Crystal & System & Theory & Remark & ⁷¹Ga quadrupolar coupling constant C_Q [MHz] & EFG tensor asymmetry \\
\hline
amorphous InGaZnO$_{4}$ cooled from the melt at 3 K/ps & Ga atom (bonded to 4 O; 4.00 Å from the defect) at an O vacancy holding one H (charge -1; as H on metal; the missing O was bonded to 2 In and 1 Ga; nearest metals Ga at 1.5 Å, In at 1.8 Å, In at 2.3 Å, Zn at 3.1 Å and Zn at 3.2 Å) & DFT-r2SCAN & such values missed their lab check; a learned potential made the glass; it may ionize in a larger cell; metals trap two of the electrons, and in HSE06 such forms are almost never as stable as charge +1 & 16.4 & 0.39 \\